{"compound": "tetragonal LuSb2O4Cl", "space_group": "P4/mmm", "system": "(100) in-plane biaxial strain of +0.8%", "method": "PBEsol", "remark": "without LO-TO splitting", "highest zone-center phonon frequency [cm⁻¹]": 555}